Calculated properties

Within r2SCAN with independent particles and HSE06's gap, at long wavelengths, calcium-ferrite-type CaGa2O4 (gap: HSE06, wavelength: 589, thickness: 500) is found to have an independent-particle refractive index in the long-wavelength limit of 1.909 and a long-wavelength birefringence in the independent-particle approximation of 0.025. Experiment gives CaGa2O4 (phase not stated) a refractive index of 1.778 (at 589 nm, greatest principal value).